TaFe2Al (Fm-3m), on the lattice of VFe2Al; r2SCAN; nearest-neighbor distance averaged over all atoms 2.450 Å; average Ta-site bond length (8 nearest neighbors) 2.450 Å
SnSi3Ge4 (#156); PBEsol; E_form 0.07 eV atom⁻¹
Pb3CdTe4 (Pmmm), +2% biaxial strain in the (001) plane; HISS+SOC; theoretical band gap 0.00 eV
BaLaCoO4 (#107); optB88-vdW; average DOS within approximately ±0.2 eV of the Fermi level 0.405 states/eV per atom; near-E_F spin polarization -71.56 %; maximum spin magnetic moment on a single atom 1.884 μ_B
Ti2NbSb (#123); LDA; V/N 17.2 Å³/atom
MgHfAg4 (#65), at 1.5 GPa; PBEsol; wavenumber of the lowest-lying optical phonon at the Brillouin zone centre (negative if imaginary) 25.95 cm^-1
Cs2Pb2I2Cl3Br (#38), +5.4% shear strain between [100] and [001]; HSE06; theoretical band gap 2.39 eV
Ca2ZnO3 (#12); vdW-DF-cx (remark: doubtful: it includes the strain energy of another functional's geometry); E_form -2.69 eV atom⁻¹
K2AlTlTe4 (I-42m); WC; V/N 32.5 Å³/atom
MgSn2P2 (#36); r2SCAN; aggregate shear-wave velocity V_S 2.166 km s⁻¹; Debye temperature from elastic constants 243.9 K
MoB3 (#166), +2.4% biaxial strain in the (0001) plane, other dimensions held; r2SCAN; wavenumber of the lowest-lying optical phonon at the Brillouin zone centre (negative if imaginary) 232.8 cm^-1
LiHSe (#9), +1.6% uniaxial strain along [001]; PET-OMat-S (machine-learned potential); wavenumber of the lowest-lying optical phonon at the Brillouin zone centre (negative if imaginary) 74.09 cm^-1
BaSr2Sb2 (#164); vdW-DF3-opt1; electron effective mass 0.41 m₀
YZnNiSn2 (I-4m2); r2SCAN (remark: without LO-TO splitting); top zone-centre optical mode 210 cm^-1
BaLaV2O5 (P4/mmm); vdW-DF2; magnetization M 0.43 Bohr magnetons per atom
MgSiS3 (#148); PET-OMat-S+D3(BJ) (machine-learned potential); elastic stiffness constant C44 41.47 GPa; Poisson's ratio from the Hill-averaged bulk and shear moduli 0.271
PbSiGe2 (#25); HSE06; wavenumber of the lowest-lying optical phonon at the Brillouin zone centre (negative if imaginary) 59.56 cm^-1
RuWO5 (#107); PBEsol; average DOS within approximately ±0.2 eV of the Fermi level 0.591 states/eV per atom; near-E_F spin polarization -7.34 %; maximum spin magnetic moment on a single atom 0.457 μ_B
SrNiCuGa (#160); r2SCAN; E_form -0.32 eV atom⁻¹
CoAsO4 (C2/m); LDA+U; electron effective mass 1.04 m₀
HfPt3B (#221); MACE-MPA-0 (machine-learned potential); E_form -0.45 eV atom⁻¹
AgZn2AlS4 (#121); PBEsol; E_form -0.79 eV atom⁻¹
HfAu4Zn (#2); r²SCAN+D3(BJ)+SOC; average DOS within approximately ±0.4 eV of the Fermi level 0.297 states/eV per atom
NbNiSi2 (#129); r2SCAN; E_form -0.59 eV atom⁻¹
RbTaOI4 (#5); r²SCAN+D3(BJ); electron effective mass 1.38 m₀
C54 TiSi2 (#70); PBEsol; total EPC strength λ 0.268; electron mean free path λ (300 K) 12.51 nm
Heusler MnRh2Sn (#225); PBEsol; E_form -0.39 eV atom⁻¹
LaPt5P (#123); PBEsol; wavenumber of the lowest-lying optical phonon at the Brillouin zone centre (negative if imaginary) 58.96 cm^-1
RbKPdBr4 (Pmmm); PET-MAD-S 1.6 (machine-learned potential); E_form -1.47 eV atom⁻¹
Cd3HgSTe3 (#156); r²SCAN+SOC; E_form -0.50 eV atom⁻¹
Hf3TaO (Pm-3m); r2SCAN (remark: without LO-TO splitting); top zone-centre optical mode 480 cm^-1
KBa2TlI6 (R3); PBEsol; wavenumber of the lowest-lying optical phonon at the Brillouin zone centre (negative if imaginary) 21.05 cm^-1; average ε_∞ 3.567; n_avg (long-wavelength limit, mean over directions) 1.889; birefringence Δn (n_e − n_o) -0.024